Crystal & Case & Theory & Remark & Result \\
\hline
near-interface N_O with added F in a-SiO$_2$/a-InGaZnO$_4$ (model 2) & 3.5 Å into the amorphous InGaZnO4 from interface 1 & HISS & one site in one model; a metastable level in HSE06; the glass itself may hold the carrier; includes a wider rearrangement of the stack; an unsure charge correction; the same calculation in HSE06 missed its lab check & transition level above valence band of amorphous InGaZnO4 (+5/+4) 0.16 eV \\
W_Ga near the a-HfO$_2$/a-InGaZnO$_4$ interface & 1.4 Å into the amorphous InGaZnO4 from interface 1 & HSE06 & one site in one model; one charge is only metastable; the glass itself may hold the carrier & transition level above valence band of amorphous InGaZnO4 (+1/0) 3.60 eV \\
near-interfacial V_O defect with one N atom added, a-Al$_2$O$_3$ on a-InGaZnO$_4$ & 0.6 Å into the amorphous Al2O3 from interface 1 & HISS & one site in one model; the passivant doesn't stay bonded at the defect; includes a wider rearrangement of the stack; an unsure charge correction; its depth differs with its charge; the same calculation in HSE06 missed its lab check & transition level above valence band of amorphous InGaZnO4 (+5/-1) 2.47 eV \\